Q: What does WC give for a (11-20) film of RbMgCrBr6 (about 10 Å thick)?
A: The largest spin moment on one atom is 2.876 μB.

Task: estimate the r2SCAN meta-GGA result for O-site N (NO) (site 2 of 3) in melilite-type Sr2MnGe2O7 (sublattice concentration 1/28).
Answer: net spin moment of the cell 19 μB and largest spin moment on one atom 4.168 μB

Task: estimate the r2SCAN+rVV10 result for Bi substituting for Sn in SnSbAs2 in R3m (1 in 7).
Answer: density of states within about 0.4 eV of the Fermi level 0.373 states/eV per atom

Q: What does r2SCAN meta-GGA give for a neutral Pd monovacancy (VPd) (next to 10 Pd and 2 Ti) in TiPd8 in I4/mmm, No. 139 (27-site supercell)?
A: The mean outward shift of the defect site's first shell of neighbours is -0.043 Å and the largest shift of a host atom is 0.103 Å.

Task: estimate the BLYP result for a neutral H vacancy (6-fold site) in Fr2MgH4 in I4/mmm (35-atom cell, from the pure elements) (remark: doubtful: it includes the strain energy of another functional's geometry).
Answer: defect formation energy 1.11 eV

Q: What does r2SCAN meta-GGA give for KTlTe5 in Cm, No. 8?
A: The lattice constant a is 11.27 Å, the lattice constant b is 9.015 Å and the lattice constant c is 5.697 Å.

Q: What does DFT-LDA give for Mg-site Bi (BiMg) in ringwoodite (Mg2SiO4) (x_Bi = 25%) (remark: doubtful)?
A: The net spin moment of the cell is 0.240 μB and the largest spin moment on one atom is 0.075 μB.

Q: What does r2SCAN meta-GGA give for a neutral Mg monovacancy (VMg) in Ca4Mg3H14 in P31m, No. 157 (63-atom supercell, elemental reference states)?
A: The defect formation energy is 2.81 eV.

Task: estimate the DFT (PBEsol) result for a HfTiNbSn(110) slab in P4mm, No. 99 (7.4 Å thick layer).
Answer: calculated band gap 0.00 eV

Q: What does DFT (PBEsol) give for a neutral Ni monovacancy (VNi) in Pd2NiZn in P4/mmm, No. 123 (32-atom supercell, elemental reference states)?
A: The defect formation energy is 0.77 eV.

Task: estimate the HISS+SOC result for a CsMo3S3(0001) slab in P63/m, No. 176 (4.4 Å thick layer).
Answer: calculated smallest direct gap 0.731 eV

Task: estimate the HSE06 hybrid DFT result for the (10-11) surface of TiMo2 in P-3m1 (8.9 Å film).
Answer: work function 3.85 eV

Q: What does HSE12s give for the (001) surface of W4Mo4Cr in Fmmm (13.2 Å film)?
A: The density of states within about 0.2 eV of the Fermi level is 0.584 states/eV per atom.

Task: estimate the optB88-vdW result for the (10-10) surface of Y3PtGa3Sn2 in P-62m (18.8 Å film).
Answer: density of states within about 0.2 eV of the Fermi level 0.401 states/eV per atom

Task: estimate the DFT (PBEsol) result for a Np2Pd2In(100) slab in P4/mbm, No. 127 (7.5 Å thick layer) (remark: not the ground state; doubtful).
Answer: density of states within about 0.2 eV of the Fermi level 3.140 states/eV per atom

Task: estimate the DFT (PBEsol) result for a neutral S-on-Se antisite (site 2 of 2) in a sheet of Zr3S2Se4 (27-atom cell, from the pure elements).
Answer: defect formation energy -0.40 eV

Task: estimate the r2SCAN+rVV10 result for the (110) surface of MoNi2Al in P4/mmm (3.8 Å film).
Answer: calculated band gap 0.00 eV

Q: What does r2SCAN meta-GGA give for a Ti3Au4Al(100) slab in I4/mmm, No. 139 (6.6 Å thick layer)?
A: The net moment is 0.37 μB/atom.

Task: estimate the DFT (PBEsol) result for Ti8Ru6CuAg in Fmm2, No. 42.
Answer: volume 14.4 Å³/atom

Task: estimate the HSE06 hybrid DFT result for a Pb3S2Br2(110) slab in C2/m, No. 12 (8.0 Å thick layer).
Answer: calculated band gap 2.95 eV

Q: What does r2SCAN meta-GGA give for the neutral Li interstitial (Li_i) in Mg2RuFeO6 in R3, No. 146 (40-site supercell) (remark: doubtful: the cells may be in different spin or electronic states, so their differences needn't come from the stated change)?
A: The net spin moment of the cell is 13 μB.

Q: What does r2SCAN meta-GGA give for a neutral Au monovacancy (VAu) (site 2 of 4) in YTiAu6 in Pmm2, No. 25 (32-site supercell)?
A: The density of states within about 0.4 eV of the Fermi level is 0.500 states/eV per atom.

Task: estimate the r2SCAN meta-GGA result for a La4In2O(100) slab in I4/mmm, No. 139 (9.8 Å thick layer).
Answer: surface energy 0.87 J/m2

Task: estimate the r2SCAN meta-GGA result for Hf6CuAs2 in P-62m, No. 189.
Answer: energy of formation -0.65 eV/atom